| compound | case | theory | remark | integral reaction energy at this coverage, averaged from zero coverage [eV] | mean ΔE<sub>rxn</sub> from 8.2 nm⁻² up to this coverage [eV] |
|---|---|---|---|---|---|
| α-Al<sub>2</sub>O<sub>3</sub>(1-102) (initially bare) at a coverage of 12.3 HF/nm² | reaction HF(g) → HF(surface, split or whole), periodic surface cell, 1.22 nm² in area | HSE06//r2SCAN+rVV10 | not checked against measurements; a rebuilt layer, which a real surface needn't reach | -1.52 | -0.70 |